{"formula": "NbSnSe2", "sg": "P-6m2", "xc": "MACE-MPA-0 (machine-learned potential)", "highest Γ-point phonon frequency of the simulation cell [cm-1]": 299.8}
{"formula": "trigonal Y2SSeH2", "sg": "P-3m1", "xc": "vdW-DF3-opt2", "incompressibility [GPa]": 91}
{"formula": "Ca2InSbO6", "sg": "C2/m", "xc": "DFT-HSE06", "atomic volume [Å^3/atom]": 13}
{"formula": "tetragonal Y3ZnAlIn", "sg": "I4/mmm", "xc": "PET-OMat-S (machine-learned potential)", "atomic volume [Å^3/atom]": 24}
{"formula": "monoclinic ordered Ag2Si0.5Ge0.5Se0.5S2.5", "sg": "Cm", "xc": "vdW-DF3-opt1", "remark": "doubtful: it includes the strain energy of another functional's geometry", "excess enthalpy over a mechanical mixture of Cm Ag4SiGeSe6 and Cm Ag4SiGeS6 [meV atom⁻¹]": -4.963}
{"formula": "CaMgGa3", "sg": "I-4m2", "xc": "PET-OMat-S (machine-learned potential)", "G_VRH [GPa]": 29.35, "polycrystalline Young's modulus (Hill) [GPa]": 73.19, "elastic modulus C11 [GPa]": 79.46, "elastic modulus C12 [GPa]": 35.27, "elastic modulus C13 [GPa]": 25.23, "elastic modulus C33 [GPa]": 104.0}
{"formula": "rhombohedral Ba3NiO4", "sg": "R-3c", "case": "+1.2% uniaxial strain along [11-20]", "xc": "DFT-HSE06", "computed energy gap [eV]": 3.5}
{"formula": "tetragonal Al3P2As", "sg": "I-4m2", "case": "+1% biaxial strain in the (001) plane", "xc": "DFT-HSE06", "atomic volume [Å^3/atom]": 21}
{"formula": "Sc2PdRh", "sg": "P4/mmm", "xc": "DFT-r2SCAN", "formation energy from the elements [eV/atom]": -1.0}
{"formula": "orthorhombic ordered YPd2Al0.5Ga1.5", "sg": "Amm2", "xc": "DFT-HSE06", "remark": "without LO-TO splitting", "maximum zone-center phonon frequency (no LO-TO splitting) [cm-1]": 323}
{"formula": "monoclinic Co2NiAl3", "sg": "C2/m", "case": "-4.5% biaxial strain in the (001) plane", "xc": "r2SCAN+rVV10", "atomic volume [Å^3/atom]": 11}
{"formula": "rhombohedral BaLa2Ni", "sg": "R3m", "xc": "LAK", "remark": "doubtful: it includes the strain energy of another functional's geometry", "formation energy from the elements [eV/atom]": 0.0}
{"formula": "Nb4Ti3Mo2", "sg": "P-3m1", "xc": "MS-PBEl", "density of states N(E) averaged over approximately E_F ± 0.2 eV [states/eV per atom]": 1.385}
{"formula": "rhombohedral MgHfN2", "sg": "R-3m", "xc": "PBEsol on HSE06 bands with spin–orbit coupling", "isotropic average of the electron mobility at T = 300 K [cm²/Vs]": 282.5, "electron mobility in the ab plane at 300 K [cm²/Vs]": 288.8, "electron mobility (∥ c, 300 K) [cm²/Vs]": 269.9, "one-third of the trace of the hole mobility tensor at 300 K [cm²/Vs]": 100.3, "μ_h in the basal plane at 300 K [cm²/Vs]": 124.3, "out-of-plane (c-axis) hole mobility at 300 K [cm²/Vs]": 52.16}
{"formula": "trigonal AsSeCl", "sg": "P3m1", "xc": "PET-OMat-S+D3(BJ) (machine-learned potential)", "lowest zone-center optical phonon frequency (negative if imaginary) [cm-1]": 108.1, "lattice thermal conductivity at 300 K, averaged over x, y and z [W/m·K]": 3.352, "phonon thermal conductivity perpendicular to the c-axis at 300 K [W/m·K]": 4.665, "c-axis lattice thermal conductivity at 300 K [W/m·K]": 0.725, "mean κ_lat of the monoisotopic crystal at T = 300 K [W/m·K]": 3.375}
{"formula": "Co5Pt", "sg": "Cmmm", "xc": "r2SCAN+rVV10", "density of states N(E) averaged over approximately E_F ± 0.2 eV [states/eV per atom]": 0.710, "near-E_F spin polarization [%]": -65.70, "largest local magnetic moment (spin contribution) [Bohr magnetons]": 2.052}